Q: What does r2SCAN+rVV10 give for a surface Ga atom (bonded to 4 O, and to N of the adsorbate; 0.9 Å below the adsorbate-free surface's top heavy atom) beside intact adsorbed SiH(NMe2)3 on am-InGaZnO4 with a surface OH concentration of 6.9 per nm² (surface concentration Γ = 0.86 nm⁻²) (remark: one small patch, and a learned potential made the glass; the surface is metastable, as it has a lower form; at best metastable, as a reacted form is lower)?
A: The length of the shortest gallium–oxygen bond is 1.85 Å, the largest bond length d(Ga–O) is 1.97 Å and the bond length between surface Ga and adsorbate N is 2.04 Å.